We ran DFT (r2SCAN) on NpPu6O12 (R-3) and found that its magnetic moment is 1.63 μB per atom. We ran DFT (r2SCAN) on CaCuSi2 (Cmcm, orthorhombic) and found that its magnetic moment is 0.00 μB per atom. When KAs (P2_12_12_1, orthorhombic) is calculated with r2SCAN+rVV10, the magnetic moment is 0.00 μB per atom. We ran r2SCAN+rVV10 on Ag2HgGeSe4 (Pmn21) and found that its magnetic moment is 0.00 μB per atom. When Hf2ZrN2 (R-3m) is calculated with DFT (r2SCAN), the magnetic moment is 0.00 μB per atom. We ran r2SCAN+U on Mg3Co3(AsO4)4 (P2_1/c, monoclinic) and found that its magnetic moment is 0.00 μB per atom. When Mg6In2N (P4/mmm) is calculated with DFT (PBEsol), the magnetic moment is 0.00 μB per atom. We ran r2SCAN+rVV10 on DyAg16Ga8Al7Te32 (I-4, tetragonal) (remark: 4f moments left out) and found that its magnetic moment is 0.00 μB per atom. We ran DFT (r2SCAN) on Sc5Ge3 (P6_3/mcm, hexagonal) and found that its magnetic moment is 0.00 μB per atom. When Y3Fe2Ru4 (P-1, triclinic) is calculated with r2SCAN+rVV10, the magnetic moment is 0.65 μB per atom. When Ba5Ti2N6 (P-1, triclinic) is calculated with hybrid DFT (HSE06), the magnetic moment is 0.00 μB per atom. When K3Au4 (Cmcm, orthorhombic) is calculated with DFT (r2SCAN), the magnetic moment is 0.00 μB per atom. We ran HSE06+D3 on AgCuZnSiTe4 (I-4, tetragonal) and found that its magnetic moment is 0.00 μB per atom. When MnN (manganese mononitride) (F-43m, cubic) is calculated with DFT (r2SCAN), the magnetic moment is 0.00 μB per atom. When Sr3GaAlP4 (C2, monoclinic) is calculated with r2SCAN+rVV10, the magnetic moment is 0.00 μB per atom. We ran r2SCAN+rVV10 on Ba3P4 (Fdd2, orthorhombic) and found that its magnetic moment is 0.00 μB per atom. We ran DFT (r2SCAN) on MgNbPt2 (I4/mmm, tetragonal) and found that its magnetic moment is 0.25 μB per atom. When LaZnGe (P6_3/mmc, hexagonal) is calculated with DFT (r2SCAN), the magnetic moment is 0.00 μB per atom. When Sr2PbV2O8 (R3m, rhombohedral) is calculated with r2SCAN+U, the magnetic moment is 0.00 μB per atom. When Lu2PtN2 (I4/mmm) is calculated with DFT (r2SCAN), the magnetic moment is 0.00 μB per atom. We ran DFT (r2SCAN) on Tb2PdGe2 (C2/m) (remark: 4f moments left out) and found that its magnetic moment is 0.10 μB per atom. When Cd11Zn4PtTe16 (I-42m, tetragonal) is calculated with r2SCAN+rVV10, the magnetic moment is 0.00 μB per atom. When GdCuW2O8 (P-1) is calculated with r2SCAN+U (remark: the magnetic order is undecided), the magnetic moment is 0.58 μB per atom. When Mg5Ni9P7 (P-6) is calculated with DFT (r2SCAN), the magnetic moment is 0.00 μB per atom. When La3Pd4Sb4 (Immm) is calculated with DFT (r2SCAN), the magnetic moment is 0.00 μB per atom. When ZrSb2 (zirconium diantimonide) (I4/mcm, tetragonal) is calculated with DFT (r2SCAN), the magnetic moment is 0.00 μB per atom. When Hf4C3Sb (P63/mmc) is calculated with r2SCAN+rVV10, the magnetic moment is 0.00 μB per atom. We ran DFT (r2SCAN) on CdSnBi2 (I-42d, tetragonal) and found that its magnetic moment is 0.00 μB per atom. When NdPt4Hg (F-43m, cubic) is calculated with DFT (r2SCAN) (remark: 4f moments left out), the magnetic moment is 0.00 μB per atom. When MgTaIr2 (I4/mmm, tetragonal) is calculated with DFT (r2SCAN), the magnetic moment is 0.00 μB per atom. When ZnSb2O6 (P42/mnm) is calculated with hybrid DFT (HSE06), the magnetic moment is 0.00 μB per atom. When W2FeB2 (Immm, orthorhombic) is calculated with DFT (r2SCAN) (remark: the magnetic order is undecided), the magnetic moment is 0.00 μB per atom.